Formula, Space group, Theory, Result
In5KS8, "C2/m, no. 12", DD-RSH-CAM with spin-orbit coupling, theoretical excess of the smallest direct bandgap over the fundamental bandgap at the DD-RSH-CAM level 0.08 eV
Co6Fe5Mn, "Immm, no. 71", r2SCAN meta-GGA, average energy of a set of vacancies 2.14 eV